Calculated properties

According to RPBE, atomic H adsorbed on bare WC(0001), ending in W (coverage 1.14 per nm²) has a shortest bond from adsorbate H to surface W of 1.99 Å.
According to r2SCAN+rVV10, (2,4-dimethylpentadienyl)(ethylcyclopentadienyl)ruthenium adsorbed on W(110), with half a layer of O in threefold hollows (2×1) (coverage 0.88 per nm², intact) has a shortest bond from adsorbate H to surface W of 2.32 Å, a largest change in Ru-C bond length on adsorption of 0.074 Å, a largest change in C-H bond length on adsorption of 0.019 Å and a largest change in C-C bond length on adsorption of -0.012 Å.
At the rev-vdW-DF2 level, atomic H adsorbed on bare tetragonal W2N(001), of the β-Mo2N type (coverage 0.68 per nm²) (remark: the surface is metastable, as it has a lower form) shows a shortest bond from adsorbate H to surface W of 1.75 Å.